H-adsorbed TiN(100) (θ = 8.4 H/nm², initially adsorbate-free surface) (0.71 nm² surface cell) was studied in RPBE//r2SCAN+rVV10 (remark: a rebuilt layer, which a real surface needn't reach), where its φ equals 3.26 eV and its work function shift with respect to the unmodified surface equals 0.62 eV.
An O atom (bonded to 2 In and 1 Ga; 3.15 Å from the defect) at an O vacancy (charge 0; the missing O was bonded to 2 In, 1 Ga and 1 Zn; nearest metals In at 1.9 Å, In at 2.2 Å, Ga at 2.4 Å, Zn at 3.0 Å and Zn at 3.4 Å) in amorphous InGaZnO_x (In/Ga/Zn molar ratio 2/1/3) was studied in HSE06 on r2SCAN geometries (remark: such values missed their lab check; a learned potential made the glass; includes a lasting rearrangement of the glass; the sign means little, as η is near 1), where its ¹⁷O quadrupole coupling constant (C_Q) equals -4.71 MHz.
Within HSE06 (partly with r2SCAN force constants) + T-matrix and Boltzmann transport, Fe on Ga's site in β-Ga2O3 (space group C2/m) (octahedral Ga site, charge +2, 3 unpaired electrons, no free-carrier scattering, 1e20 defects/cm³, averaged over directions) (remark: the same calculation in r2SCAN missed its lab check on dopants that give free carriers; the defect's scattering is probably a little low; leaves out scattering by the defect's spin or reorientation; the change in the bonds probably reaches beyond the atoms calculated) is found to have a phonon thermal conductivity at 200 K of 22.6 W m-1 K-1, a phonon thermal conductivity at 400 K of 10.7 W m-1 K-1 and a phonon thermal conductivity at 600 K of 7.15 W m-1 K-1.
A Si atom (in Cl5Si2; bonded to 2 Cl and Si, and to O of the surface) of the adsorbed product of the step O-H* + Si2Cl6 → O-Si(SiCl3)Cl2* + HCl (SiCl3 = trichlorosilyl) on amorphous InGaZnO4 with 6.9 OH per nm² (coverage 0.86 per nm²) was studied in HSE06 ΔSCF on r2SCAN+rVV10 geometries (remark: not checked against measurements; one small patch, and a learned potential made the glass; the surface is metastable, as it has a lower form; the product may have lower forms), where its BE(Si 2p3/2) − BE(Si 2p3/2, Si bonded to 3 Cl and Si in Si2Cl6 gas) equals -1.73 eV.
The N vacancy in beta-silicon nitride (space group P63/m) (6h position of the nitrogen sublattice, defect charge +1, scattering by free carriers ignored, mean over crystal directions) was studied in PBEsol (partly with r2SCAN force constants) + T-matrix and Boltzmann transport (remark: the same calculation in r2SCAN missed its lab check on dopants that give free carriers; the defect's scattering is probably a little low; this method makes the pure crystal's conductivity far too high; a lower structure may have been missed; this charge state may not be the stable one), where its 300 K lattice thermal conductivity at a defect density of 1E17 cm-3 equals 162 W m-1 K-1, its phonon heat conductivity for 1 × 10¹⁸ defects per cubic centimetre at room temperature equals 159 W m-1 K-1, its κL at room temperature with 1 × 10¹⁹ defects/cm³ equals 133 W m-1 K-1, its lattice thermal conductivity κL (300 K, 1e20 defects/cm³) equals 69.9 W m-1 K-1 and its κ_lat(300 K) at a defect concentration of 1×10²¹ cm⁻³ equals 25.4 W m-1 K-1.
Within RPBE ΔSCF on r2SCAN+rVV10 geometries, a Si atom (in C5H16NSi2; bonded to N and 2 C, and to Ru of the surface) of reacted SiMe3(NHSiMe3) (split into C5H16NSi2 (on Ru) and CH3 (on Ru)) on bare Ru(0001) (coverage 0.99 per nm²) (remark: not checked against measurements; other products may be lower) is found to have a core-level Si 2p3/2 binding-energy shift (relative to Si bonded to N and 3 C in gaseous SiMe3(NHSiMe3), after adding the adsorbate-free surface's work function) of -0.81 eV.
Within PBEsol, zinc blende Al0.67Sc0.33N with Mg on 2.08% of the cation sites and O on 2.08% of the anion sites (stress-free, one quasi-random Al31Sc16MgN47O cell) (remark: not checked against measurements) is found to have a cell parameter a of 4.537 Å.
gaseous RuOCl4⁻ (doublet, anion of: tetrachlorooxoruthenium) was studied in ωB97X-D3(BJ), where its interatomic distance d(Ru-O) equals 1.637 Å, its center-to-ligand d_min(Ru–Cl) equals 2.236 Å, its center-to-ligand d_max(Ru–Cl) equals 2.346 Å, its minimum Cl-Ru-Cl angle equals 88 deg, its max. bond angle Cl-Ru-Cl equals 171 deg and its smallest chlorine–ruthenium–oxygen angle equals 95 deg.
Within r2SCAN, O-site S (SO) in cubic indium sesquioxide (in the q = 0 charge state) (remark: such values missed their lab check) is found to have an initial-state ΔEB(O 1s), defective minus perfect crystal, for a single atom 3.4 Å from the defect centre (lower signed value of 2 site types there) of -0.03 eV, an O 1s BE shift vs. defect-free bulk in the initial-state approximation (single atom 3.4 Å from the defect centre, higher-valued of 2 environments at this distance) of 0.05 eV, an initial-state O 1s core-level binding-energy shift relative to the perfect crystal, averaged over 2 atoms 3.6 Å from the defect center of 0.05 eV, an initial-state chemical shift of the oxygen 1s binding energy for one atom 4.3 Å from the centre of the defect, referenced to the perfect lattice of 0.21 eV, an initial-state chemical shift of the oxygen 1s binding energy for one atom 4.4 Å from the centre of the defect, referenced to the perfect lattice of 0.18 eV and an initial-state chemical shift of the oxygen 1s binding energy for one atom 4.5 Å from the centre of the defect, referenced to the perfect lattice of 0.20 eV.
Within r2SCAN on r2SCAN+rVV10 geometries, a surface Si atom (bonded to 4 Ni and Si, and to C of the adsorbate; 0.1 Å above the adsorbate-free surface's top heavy atom) beside intact adsorbed CO2 on bare NiSi(010), in the setting Pnma, whose b is the shortest axis (coverage 0.89 per nm²) (remark: the thin slab distorts; the surface is metastable, as it has a lower form) is found to have a Q_Bader of Si (ground state) of 0.85 e and a Q_Bader of Si (final state, incl. core-hole charge) of -0.03 e.
Within PBEsol (partly with r2SCAN force constants) + T-matrix and Boltzmann transport, a Cr interstitial defect (Cr(i)) in c-silicon (1 × 10^20 defects per cm^3, each with charge +1 and 5 unpaired electrons, no phonon scattering by free carriers) (remark: the same calculation in r2SCAN missed its lab check on dopants that give free carriers; leaves out scattering by the defect's spin or reorientation) is found to have a phonon thermal conductivity at 200 K of 114 W m-1 K-1, a phonon thermal conductivity at 400 K of 57.2 W m-1 K-1 and a phonon thermal conductivity at 600 K of 39.0 W m-1 K-1.
Re on Hf's site in HfO2 (space group Pca21) was studied in HSE06, where its full width at half maximum of the emission band at room temperature for hole capture at charge 0 equals 0.74 eV.
Within RPBE//rev-vdW-DF2, the reaction MoO(OH)Cl2* → Mo(OH)Cl2* + O* on Mo/N-terminated β-Mo2N(001) (remark: the program warned about an electronic state) is found to have an Ea from the adsorbed reactant of 1.40 eV.
Within r2SCAN+rVV10//rev-vdW-DF2, the splitting of Al(CH3)BrCl* into AlBrCl* and CH3* on the Al3Ti(110) surface with aluminum as the outermost layer (remark: the same calculation in rev-vdW-DF2 missed its lab check; the top lies below the separated reactants or products) is found to have an Ea from the adsorbed reactant of 0.33 eV and an ETS relative to the gas-phase reactant of -1.58 eV.
Within r2SCAN-D4//ωB97X-D3(BJ), the gas-phase dissociative ionization e⁻ + Rh(acac)(C2H4)2 → Rh(acac)(C2H4) + C2H4⁺ + 2 e⁻ (acac: acetylacetonato) (remark: not checked against measurements) is found to have a 0 K thermochemical limit for the reaction of 12.09 eV.
Within r2SCAN, Pbcn-HfO2 containing 3.12 at.% Y (cation basis) and 1.56 at.% F (anion basis) (fully relaxed, single Hf31YO63F SQS) (remark: not checked against measurements) is found to have an energy relative to the polar orthorhombic Pca2_1 phase of 28.0 meV per formula unit.